First-principles data

Formula, Symmetry, Theory, Average distance between As and its 7 nearest neighbours [Å]
ordered Rh3As0.5P1.5, "Fmm2, no. 42", r2SCAN meta-GGA, 2.483